Calculated properties

## Co2Ru4Ni6Cu3 in C2/m
HSE06 results
remark: doubtful: the run may have ended in a false, metastable or unconverged electronic or spin state
mean atomic volume: 12 Å^3/atom

## CrCo5 in Amm2
PBEsol results
remark: doubtful
E_f: 0.0 eV/atom

## Mn4CoPtNi4 in P4/m, +3% biaxial strain in the (001) plane
rev-vdW-DF2+SOC results
remark: not the ground state
DOS near EF (about ±0.2 eV): 1.029 states/eV per atom
maximum site-projected spin moment: 3.122 Bohr magnetons
magnitude of the largest atomic orbital magnetic moment: 0.060 Bohr magnetons

## Ti3NbAl8 in Cm, +1% uniaxial strain along [010]
r²SCAN results
maximum distance from Ti to its first-shell neighbors: 3.020 Å
avg. transverse strain εT: -0.254 %

## Cl in Cmce
HSE06+D3 results
remark: doubtful
directionally averaged hole effective mass (harmonic mean): 7.059 m_e

## Ba2CdP2 in Cmc21
PBEsol results
E_f: -0.9 eV/atom

## Mg2Cu3Si in R-3m
SCAN results
remark: doubtful: it includes the strain energy of another functional's geometry
E_f: -0.3 eV/atom

## CsSnH in P21/m
HSE06 results
calculated bandgap: 1.0 eV

## SnS2O6 in P-3m1
r²SCAN+D3(BJ) results
crystal density: 3.595 g/cm³
average nearest-neighbor distance: 1.575 Å
a: 5.202 Å
⟨dNN⟩ (Sn site, 6-fold coordination): 2.028 Å

## Ba5Sb2OSe in P4/mmm
PBEsol results
photon energy at which the absorption coefficient reaches 10 μm⁻¹: 1.421 eV
589 nm reflectivity: 31.46 %
real refractive index (589 nm): 2.956
imaginary part of the refractive index at 589 nm: 1.265
real refractive index (193 nm): 1.050
imaginary part of the refractive index at 193 nm: 1.633

## Pt4CuAl3 in Pmmm, at 1.5 GPa
HSE12s results
calculated bandgap: 0.0 eV

## YAgO2 in P63/mmc
PBEsol results
K0: 117 GPa

## Mg2Y3Tl in P-3m1
r²SCAN results
E_f: -0.3 eV/atom

## Au2Sn3Pb in Pn-3m
LAK results
remark: doubtful: the k-mesh, or the interpolation on it, may be too coarse
DOS near EF (about ±0.4 eV): 0.519 states/eV per atom

## double perovskite Sr2AlTaO6 in Fm-3m
mBJ results
average electron effective mass: 1.00 m_e

## Cs2La2TeSe3 in P3m1, ε_biax = +2% in the (11-20) plane
PBE0 results
calculated direct band gap: 3.433 eV